According to HSE06, CaIr4Zn8 [I4/mmm] has a heat of formation of -0.37 eV per atom.

According to HSE06, the neutral Cl vacancy in Cl6Cs2KRh [Fm-3m] (40-atom cell, from the pure elements) (remark: doubtful: it includes the strain energy of another functional's geometry) has an energy of formation of 2.00 eV.

According to HISS, the (100) surface of Mg2ZnN2 [C2/m] (18.5 Å film) has an ionization potential (IP) of 5.28 eV.

According to r2SCAN, Hg-site Cd in HgSe4Zn3 [Pmn21] (1 in 4) has a lattice parameter a of 8.167 angstrom, a length of lattice vector b of 7.070 angstrom, a c-axis length of 6.714 angstrom, an average of the 4 shortest interatomic distances from the doping site of 2.646 angstrom and a change in average atomic volume of -0.100 %.

At the PBEsol level, VRh3Ga2 [P4/mmm] shows an electronic DOS in a window of about ±0.2 eV centered on the Fermi energy of 0.503 states/eV per atom, a modulus of rigidity (Hill average) of 99.00 GPa, a polycrystalline Young's modulus (Hill) of 259.6 GPa, an elastic modulus C11 of 386.4 GPa, an elastic modulus C12 of 116.9 GPa and an elastic modulus C13 of 188.6 GPa.

At the r2SCAN level, AgIn2AsTe2 [I-4m2] shows a mean atomic volume of 32.1 Å3/atom.

At the r2SCAN+D3(BJ) level, Sb4O2S2TeSe [Cm] shows a modulus of rigidity (Hill average) of 18.37 GPa, a polycrystalline Young's modulus (Hill) of 45.03 GPa, an E_mix (ref. Sb2OSSe and Sb2OSTe, both C2/m) of 2.778 meV atom⁻¹ and an isotropic Poisson ratio (VRH) of 0.226.

According to BEEF-vdW, the (101) surface of Ca4AlSn3 [I4/mcm] (13.3 Å film) (remark: doubtful: it includes the strain energy of another functional's geometry) has an E_surf of 0.78 J/m².

At the Stillinger-Weber (force field) level, Cd2S2Se3Zn3 [R3m] shows a mean atomic volume of 23.5 Å3/atom.

At the vdW-DF3-opt2 level, a neutral Sb vacancy (site 2 of 8) in InGa5Al2Sb8 [P1] (32-atom cell) shows a calculated HOMO-LUMO gap of 0.000 eV.

At the LDA level, Cr-site Zn in CrH6Na3 [R-3] (1 in 7) (remark: doubtful: the moment doesn't fit the electron count, so bands are partly filled on this k-mesh) shows a net μ_spin per cell of 18.03 μB and a highest spin moment of any atom of 2.816 μB.

According to LDA, Zr-site Ta (next to 1 B and 5 N) in BN4Zr5 [I4/m] (1 in 15) has an electronic DOS in a window of about ±0.4 eV centered on the Fermi energy of 0.301 states/eV per atom.

At the HISS level, Al3Fe3Mn2 [Immm] shows a calculated Eg of 0.00 eV.

At the HISS level, the (100) surface of Na3CoO2 [P42/mnm] (13.9 Å film) shows a highest spin moment of any atom of 1.866 μB.

According to LDA, Ta substituting for Fe in FeSi2 [P4/mmm] (1 in 8) has an electronic DOS in a window of about ±0.4 eV centered on the Fermi energy of 0.503 states/eV per atom.

At the r2SCAN level, Pb5CdS6 [C2/m] shows a shortest interatomic distance of 2.754 angstrom.

According to r2SCAN, a (110) film of K2NiO2 (about 11 Å thick, with Co for the outermost Ni) has an ionization potential (IP) of 4.10 eV.

According to HSE06, a sheet of Hf2PtS3Se3 has an ionization potential (IP) of 6.25 eV.

At the PBEsol level, a free-standing 2D crystal of HfS2Se2Ti [Pm] (2 layers) shows a CBM depth below vacuum of 5.51 eV.

According to r2SCAN, CGe6Si5 [Pmm2] has a lattice parameter a of 3.789 angstrom, a length of lattice vector b of 3.797 angstrom and a c-axis length of 16.18 angstrom.

According to PBEsol, the Pt3Ru4(110) surface [I4/mmm] (7.6 Å film) has a calculated Eg of 0.00 eV.

At the EAM (force field) level, the Co2Ni3Pd(100) surface [C2/m] (8.2 Å film) shows an E_surf of 1.70 J/m².

At the HSE06 level, Co-site Ir in AuCoS2 [P63/mmc] (1 in 8) shows a calculated maximum gap around the Fermi energy of 1.326 eV and a calculated HOMO-LUMO gap of 1.326 eV.

According to SG4, AlCuTi [I4mm] has an electronic DOS in a window of about ±0.4 eV centered on the Fermi energy of 0.706 states/eV per atom.

At the r2SCAN level, Pd5S [P-1] shows an electronic DOS in a window of about ±0.4 eV centered on the Fermi energy of 0.813 states/eV per atom, a modulus of rigidity (Hill average) of 36.33 GPa, a polycrystalline Young's modulus (Hill) of 101.2 GPa, an isotropic Poisson ratio (VRH) of 0.393, a longitudinal wave velocity of the polycrystalline aggregate of 4.427 km s⁻¹ and a polycrystalline transverse sound velocity of 1.861 km s⁻¹.

According to r2SCAN, Hf substituting for Ti in TiRu2NiAl2 [P4mm] (1 in 4) has a lattice parameter a of 3.045 angstrom, a c-axis length of 8.752 angstrom, an average of the 14 shortest interatomic distances from the doping site of 2.806 angstrom and a change in average atomic volume of 1.704 %.

At the HSEsol level, the (100) surface of CsPb2Cl5 [Immm] (6.5 Å film) shows a CBM depth below vacuum of 2.82 eV.

According to r2SCAN, the Ag3Sn4(001) surface [C2/m] (5.5 Å film) has a vacuum work function of 4.36 eV.

According to PBEsol, Ti5Se4 [I4/m] has a heat of formation of -1.14 eV per atom.

According to HSEsol, a slab model of the (110) surface of Ge4IrPt (about 8 Å thick, with Pd for the outermost Ir) has an electronic DOS in a window of about ±0.2 eV centered on the Fermi energy of 0.327 states/eV per atom.

According to mBEEF, Pt3Sn4 [C2/m] has a calculated Eg of 0.00 eV.

At the PET-OMat-S (machine-learned potential) level, Sb-site Sn in La5Ni2Sb [Fmmm] (1 in 4) shows an energy of substitution of 0.63 eV.